OH-terminated α-cristobalite SiO2(101) with 4.9 OH nm⁻² as single silanols, reaction O-B(OMe)2* + H2O → O-B(OH)(OMe)* + MeOH (co-reactant's ligand exchange; following O-H* + B(OMe)3 → O-B(OMe)2* + MeOH; the grafted B is bonded to one O of the surface), 1.63 nm² supercell by HSE06-D3(BJ)//r2SCAN+rVV10 with a ωB97M-V cluster correction (remark: not checked against measurements) -> E_ads before reaction (negative = bound) -0.74 eV, ΔE from infinitely separated reactants to infinitely separated products 0.35 eV, reaction energy from isolated reactants to adsorbed products (before desorption) -0.41 eV, desorption energy of the gaseous byproduct 0.75 eV